## bare W(110) versus amorphous Si$_3$N$_4$ with 4.3 NH$_2$ and 4.3 NH per nm², initial uptake of HfCl4 after the inhibitor butyltrihydroxysilane (100 Pa; a layer with a one-molecule gap in each cell wherever it stays), under 10 Pa of precursor
transition-state theory on r2SCAN+rVV10 (no better than guessing on published processes) results
remark: this method missed its lab check on sticking probabilities; first steps on ideal surfaces, not a film's selectivity; one patch of a glass that a learned potential made; the slab has a lower form; this approach missed its lab check on selectivity; uptake on Si3N4 may be too high; uptake on W(110) is rough
log10 of the W(110)/Si$_3$N$_4$ uptake rate ratio at 150 °C: -7.1
log10 of the W(110)/Si$_3$N$_4$ uptake rate ratio at 250 °C: -6.8
log10 of the W(110)/Si$_3$N$_4$ uptake rate ratio at 350 °C: -6.5